DFT results

AlCo2Ta2Sb (space group I-42d) by DFT (r2SCAN) => enthalpy of formation -0.4 eV/atom
RhNi5MnTa (space group Pmmm) by DFT (r2SCAN) => enthalpy of formation -0.3 eV/atom